HSE06-D3(BJ)//r2SCAN+rVV10 with a ωB97M-V cluster correction predicts that the etch step (*O)SiF3 + HF(g) + NH3(g) → *OH + NH3(g) + SiF4(g) (HF breaking the last Si-O back bond, with NH3 as the proton's relay; once the site has reacted with 1 HF) on low-quartz SiO₂ (0001) surface capped with F at 9.7 atoms per nm² (1.44 nm² surface cell) (remark: not checked against measurements) has a simultaneous adsorption energy of both reactant molecules (below zero when bound) of -0.77 eV, a relative energy of the separated products (separated reactants = 0) of -0.08 eV, a reaction energy from separated reactants to adsorbed products of -1.14 eV and a total desorption energy of the two gaseous products of 1.07 eV. HSE06-D3(BJ)//r2SCAN+rVV10 gives the etch step (*N)2(*NH)Si(NH2) + HCl(g) + H2O(g) → (*N)2(*NH)SiCl + H2O(g) + NH3(g) (HCl replacing NH2, with H2O as the proton's relay) on β-Si3N4(0001) with 6.0 NH2 and 6.0 NH per nm² (1.50 nm² cell) (remark: not checked against measurements; a proton is already shared or passed in the adsorbed state) a joint adsorption energy of both molecules prior to reaction, with negative values for bound states of -1.78 eV. HSE06-D3(BJ)//r2SCAN+rVV10 gives the etch step (*Ge)2(*GeH)Ge(SH) + HF(g) + HF(g) → (*Ge)2GeF(SH) + *GeH2 + HF(g) (HF breaking the Ge-Ge dimer bond, with a second HF as the proton's relay) on half-SH, half-H terminated Ge(100)-(2×1) surface (one of each per dimer, every SH on the same side of the row) (site Ge, bonds at the start: S 2.26 Å, Ge 2.45 Å, Ge 2.46 Å, Ge 2.50 Å, 1.28 nm² cell) (remark: not checked against measurements) a joint adsorption energy of both molecules prior to reaction, with negative values for bound states of -0.86 eV, a ΔEr from isolated reactants to desorbed products of -0.20 eV, a reaction energy from the separated reactants to the adsorbed products, before desorption of -0.65 eV and a product desorption energy of 0.45 eV.